First-principles data

Formula  Space group  Theory  Volume [Å³ per atom]
ReFe2  P63/mmc  DFT-PBE  11.8
SnZrHfS6  P3m1  r2SCAN+D3(BJ)  22.6